First-principles data

1. tetragonal MgFeO2 (space group #141): PBE+U atomic volume 10.2 Å^3/atom
2. TaMnBe (space group Cmcm), double counting: fixed, kelvin: 600: PBEsol+DMFT at 600 K with a fixed double counting, paramagnetic Eg (DMFT, paramagnetic) 0.0 eV, mass renormalisation factor within DMFT 1.3, linear specific-heat coefficient γ (DMFT, per f.u.) 6.4 mJ/(mol K²), max. long-lived local moment mz (DMFT, PM phase) 0.4 μB, largest instantaneous local magnetic moment along one axis from DMFT 2.05 μB
3. trigonal HgScBr3 (space group #147): DFT-HSE06 calculated direct gap Eg^dir 0.68 eV
4. monoclinic La2NiTcO6 (space group #14), double counting: following, kelvin: 600: PBEsol+DMFT at 600 K, paramagnetic paramagnetic DFT+DMFT gap 1.3 eV, largest instantaneous local magnetic moment along one axis from DMFT 2.85 μB
5. tetragonal SrCo2Ga2 (space group #139): DFT-r2SCAN crystallographic density Dx 6.23 g/cc, energy above the convex hull of competing phases 204 meV atom⁻¹, cohesive energy Ec 3.54 eV/atom, total density of states (TDOS) at EF 0.09 per eV per atom
6. tetragonal Li2MnSiO4 (space group #121): DFT-r2SCAN crystallographic density Dx 3.23 g/cc, energy above the convex hull of competing phases 16 meV atom⁻¹, cohesive energy Ec 5.34 eV/atom
7. LuSbO4 (space group C2/c): DFT-r2SCAN crystallographic density Dx 8.34 g/cc, cohesive energy Ec 5.60 eV/atom
8. monoclinic SnIrS (space group #14): DFT-PBEsol atomic volume 18.5 Å^3/atom
9. LiFeS2 (space group Pna21): DFT-PBE crystallographic density Dx 2.66 g/cc, energy above the convex hull of competing phases 85 meV atom⁻¹, cohesive energy Ec 3.91 eV/atom
10. orthorhombic CsCuO2 (space group #63): DFT-r2SCAN crystallographic density Dx 4.33 g/cc, energy above the convex hull of competing phases -81 meV atom⁻¹, cohesive energy Ec 3.71 eV/atom
11. orthorhombic CaUF6 (space group #51): DFT-r2SCAN (remark: the magnetic order is undecided) maximum on-site magnetic moment 1.69 μB, magnetization 0.24 T, energy of the lowest non-ferromagnetic order relative to the ferromagnetic state 0.0 meV per magnetic atom
12. trigonal Mn4FeBe7 (space group #164): DFT-r2SCAN formation energy from the elements -0.14 eV/atom